Computed values

Crystal & Space group & Case & Method & E(ε) − E(0) [meV/atom] & Uniaxial stress (+ tensile, − compressive) [GPa] \\
\hline
Au3Ag3Sn2 & Pmm2 & -0.8% uniaxial strain along [010] & PET-OMAD-S (machine-learned potential) & 0.237 & -0.526 \\